DFT results

Compound	Space group	Method	Remark	Heat of formation [eV atom⁻¹]
MoRe	#166	LDA	doubtful: it includes the strain energy of another functional's geometry	0.25